Simulation summary

When As1 S1 [C2/c] is calculated with r2SCAN+D3(BJ), the shortest As nearest-neighbor distance is 2.228 Å.